Formula  Symmetry  System  Method  Result
Al<sub>3</sub>CuRu<sub>2</sub>  Cmmm  -  r²SCAN  lattice constant a 4.128 Å; lattice constant b 12.50 Å; lattice constant c 3.049 Å; density 7.316 g/cm³; mean distance to the nearest neighbour 2.538 Å; mean distance from Ru to its 14 nearest neighbours 2.747 Å
CuGeAsS  R3m  -  r²SCAN  lattice constant a 3.843 Å; lattice constant c 18.81 Å; density 5.035 g/cm³; mean distance to the nearest neighbour 2.282 Å; mean distance from Ge to its 4 nearest neighbours 2.405 Å
PtTi<sub>3</sub>  Pm-3m  -  r²SCAN  lattice constant a 4.011 Å; density 8.714 g/cm³; mean distance to the nearest neighbour 2.836 Å; mean distance from Ti to its 12 nearest neighbours 2.836 Å
MgCaSbI  -  two-dimensional crystal, bilayer, parallel stacking, I over Ca  HSE06+D3  lattice constant a 4.607 Å; mean distance to the nearest neighbour 2.988 Å; height between the outermost atoms 25.50 Å; spacing of the two layers' centres 14.50 Å